- LaIr2Al3 [C2/m, #12]: r²SCAN optical reflectivity R at 450 nm 47 %, optical reflectivity R at 550 nm 54 %, optical reflectivity R at 633 nm 59 %, optical reflectivity R at 650 nm 59 %
- C2H10N2O6P2Zn2 [P21/c, #14]: r2SCAN+rVV10 nearest-neighbour bond length d(N–H) 1.02 Å, nearest-neighbour bond length d(H–C) 1.09 Å, nearest-neighbour bond length d(H–P) 1.41 Å, nearest-neighbour bond length d(P–O) 1.52 Å, nearest-neighbour bond length d(Zn–O) 1.93 Å
- orthorhombic AgSCN [Pnnm]: r²SCAN average Bader volume per Ag atom 22.5 Å³, average Bader volume per C atom 10.8 Å³, average Bader volume per N atom 20.4 Å³, average Bader volume per S atom 23.6 Å³
- BaAu6Sn8 [R-3]: r²SCAN electron occupation of the 5p subshell per barium atom 6.0, centroid of the occupied Ba 5p PDOS (EF = 0) -13.69 eV, electron occupation of the 5d subshell per gold atom 9.6, centroid of the occupied Au 5d PDOS (EF = 0) -4.99 eV, electron occupation of the 5s subshell per tin atom 1.7, centroid of the occupied Sn 5s PDOS (EF = 0) -6.93 eV